Simulation summary

1. Li2LuIn (Fm-3m), neutral In-on-Li antisite, 32-atom cell: PBE average outward breathing displacement of the defect's nearest neighbours 0.109 angstrom, greatest distance moved by any host atom 0.126 angstrom
2. triclinic gallium aluminum oxide GaAlO3 (P1), neutral Al antisite on the Ga site (Al_Ga) (6-fold site), 30-atom cell: PBEsol average outward breathing displacement of the defect's nearest neighbours -0.057 angstrom, greatest distance moved by any host atom 0.077 angstrom
3. rhombohedral gallium aluminum indium oxide GaAl2InO6 (R3), neutral Ga antisite on the Al site (Ga_Al) (site 2 of 2), 40-atom cell: r2SCAN average outward breathing displacement of the defect's nearest neighbours 0.054 angstrom, greatest distance moved by any host atom 0.068 angstrom
4. rhombohedral CdPbSeTe (R3m), neutral Te antisite on the Se site (Te_Se), under -0.5% of biaxial strain in the (0001) plane, 28-atom cell: PBE average outward breathing displacement of the defect's nearest neighbours 0.101 angstrom, greatest distance moved by any host atom 0.116 angstrom
5. trigonal ordered GaP0.5Sb0.5 (P3m1), neutral vacancy on the Ga sublattice (V_Ga) (next to 3 P and 1 Sb), 36-atom cell: PBEsol average outward breathing displacement of the defect's nearest neighbours -0.188 angstrom, greatest distance moved by any host atom 0.520 angstrom
6. NbSiC2 (P63mc), neutral Si-on-Nb antisite, 32-atom cell: LDA average outward breathing displacement of the defect's nearest neighbours -0.163 angstrom, greatest distance moved by any host atom 0.192 angstrom
7. tetragonal magnesium mercury zinc oxide Mg2HgZnO4 (P4/mmm), neutral vacancy on the O sublattice (V_O) (next to 2 Hg and 4 Mg), 32-atom cell: r2SCAN average outward breathing displacement of the defect's nearest neighbours -0.127 angstrom, greatest distance moved by any host atom 0.865 angstrom
8. orthorhombic lithium magnesium vanadium oxide LiMgVO4 (Cmcm), neutral vacancy on the vanadium sublattice (v_V), 28-atom cell: PBEsol average outward breathing displacement of the defect's nearest neighbours 0.065 angstrom, greatest distance moved by any host atom 0.409 angstrom
9. monoclinic ordered In0.4Ga0.6N (C2), neutral vacancy on the N sublattice (V_N) (site 1 of 3), 30-atom cell: PBEsol average outward breathing displacement of the defect's nearest neighbours -0.001 angstrom, greatest distance moved by any host atom 0.296 angstrom
10. Al2SeS (R3m), neutral Al vacancy (next to 1 Al and 3 Se), 28-atom cell: PBE+D3(BJ) average outward breathing displacement of the defect's nearest neighbours -0.694 angstrom, greatest distance moved by any host atom 1.117 angstrom
11. tetragonal MnCoPt3Ni3 intermetallic (P-4m2), neutral Pt antisite on the Ni site (Pt_Ni) (next to 2 Co, 2 Mn, 2 Ni and 6 Pt), 32-atom cell: LDA average outward breathing displacement of the defect's nearest neighbours 0.041 angstrom, greatest distance moved by any host atom 0.063 angstrom
12. InAl3As4 (P-4m2), neutral As vacancy (next to 2 Al and 2 In), 32-atom cell: PBE average outward breathing displacement of the defect's nearest neighbours -0.192 angstrom, greatest distance moved by any host atom 0.500 angstrom
13. tetragonal ordered Ge0.5Si2.5N4 (I-4), neutral vacancy on the N sublattice (V_N) (next to 3 Si), 28-atom cell: PBE average outward breathing displacement of the defect's nearest neighbours -0.048 angstrom, greatest distance moved by any host atom 0.175 angstrom
14. trigonal Mo4S4Se3Te (P3m1), neutral Se antisite on the S site (Se_S) (site 4 of 4), 36-atom cell: PBE+D3(BJ) average outward breathing displacement of the defect's nearest neighbours 0.042 angstrom, greatest distance moved by any host atom 0.045 angstrom
15. monoclinic calcium zirconium cobalt silicide CaZrCo4Si4 (C2/m), neutral Si antisite on the Co site (Si_Co) (site 1 of 2), 30-atom cell: PBEsol average outward breathing displacement of the defect's nearest neighbours 0.129 angstrom, greatest distance moved by any host atom 0.142 angstrom
16. triclinic As5Ga6Sb (P1), neutral vacancy on the As sublattice (V_As) (site 5 of 5), 24-atom cell: r2SCAN average outward breathing displacement of the defect's nearest neighbours -0.105 angstrom, greatest distance moved by any host atom 0.562 angstrom
17. tetragonal ordered Zr0.5Hf0.5O2 (I-4m2), neutral vacancy on the Zr sublattice (V_Zr), 30-atom cell: PBEsol average outward breathing displacement of the defect's nearest neighbours 0.197 angstrom, greatest distance moved by any host atom 0.273 angstrom
18. monoclinic ordered Ga0.4In0.6As (Cm), neutral vacancy on the Ga sublattice (V_Ga) (site 1 of 2), 40-atom cell: r2SCAN average outward breathing displacement of the defect's nearest neighbours -0.166 angstrom, greatest distance moved by any host atom 0.502 angstrom
19. cubic C4SiTa3 (P-43m), neutral vacancy on the Si sublattice (V_Si), 32-atom cell: PBEsol average outward breathing displacement of the defect's nearest neighbours 0.304 angstrom, greatest distance moved by any host atom 0.304 angstrom
20. SnGeSSe (R3m), neutral Ge vacancy, 28-atom cell: r2SCAN average outward breathing displacement of the defect's nearest neighbours 0.103 angstrom, greatest distance moved by any host atom 0.145 angstrom
21. orthorhombic LiZrNbCu intermetallic (Pmm2), neutral Nb antisite on the Li site (Nb_Li) (next to 2 Cu, 2 Li, 6 Nb and 1 Zr), 32-atom cell: PBE average outward breathing displacement of the defect's nearest neighbours 0.043 angstrom, greatest distance moved by any host atom 0.274 angstrom
22. monoclinic C2N4Nb3Ta3 (Cm), neutral vacancy on the C sublattice (V_C) (next to 2 Nb and 4 Ta), 36-atom cell: PBEsol average outward breathing displacement of the defect's nearest neighbours 0.016 angstrom, greatest distance moved by any host atom 0.064 angstrom
23. trigonal titanium tantalum nitride Ti2TaN3 (P-3m1), neutral vacancy on the N sublattice (V_N) (site 3 of 3), 48-atom cell: PBEsol average outward breathing displacement of the defect's nearest neighbours 0.001 angstrom, greatest distance moved by any host atom 0.067 angstrom
24. Ga5P3AsSb (Cm), neutral P vacancy (site 2 of 3), 30-atom cell: r2SCAN average outward breathing displacement of the defect's nearest neighbours -0.176 angstrom, greatest distance moved by any host atom 0.426 angstrom
25. rhombohedral sodium lithium niobium oxide NaLiNb2O6 (R3), neutral Li antisite on the Nb site (Li_Nb) (site 1 of 2), 40-atom cell: LDA average outward breathing displacement of the defect's nearest neighbours 0.175 angstrom, greatest distance moved by any host atom 0.303 angstrom
26. Sn4S7Se (R3m), neutral Sn vacancy (next to 6 S), 24-atom cell: LDA average outward breathing displacement of the defect's nearest neighbours -0.022 angstrom, greatest distance moved by any host atom 0.111 angstrom
27. trigonal ordered Mg0.5Zn0.5O (P-3m1), neutral vacancy on the O sublattice (V_O) (next to 6 Zn), 48-atom cell: PBEsol average outward breathing displacement of the defect's nearest neighbours -0.077 angstrom, greatest distance moved by any host atom 0.080 angstrom
28. orthorhombic ordered Hf0.25Ti0.75N (Cmmm), neutral vacancy on the N sublattice (V_N) (next to 1 Hf and 5 Ti), 32-atom cell: PBEsol average outward breathing displacement of the defect's nearest neighbours 0.083 angstrom, greatest distance moved by any host atom 0.097 angstrom
29. cubic O3SrTi, neutral Ti antisite on the Sr site (Ti_Sr), 35-atom cell: LDA (remark: doubtful: the cell's symmetry or starting geometry may have kept it from a lower structure) average outward breathing displacement of the defect's nearest neighbours -0.066 angstrom, greatest distance moved by any host atom 0.135 angstrom
30. NbO (Pm-3m), neutral Nb vacancy, 24-atom cell: r2SCAN average outward breathing displacement of the defect's nearest neighbours 0.029 angstrom, greatest distance moved by any host atom 0.074 angstrom
31. cubic ordered CuCl0.5Br0.5 (P213), neutral Br antisite on the Cl site (Br_Cl), 32-atom cell: LDA average outward breathing displacement of the defect's nearest neighbours 0.097 angstrom, greatest distance moved by any host atom 0.112 angstrom
32. HfZr7N8 (C2/m), neutral Zr vacancy (site 3 of 4), 32-atom cell: r2SCAN average outward breathing displacement of the defect's nearest neighbours 0.101 angstrom, greatest distance moved by any host atom 0.142 angstrom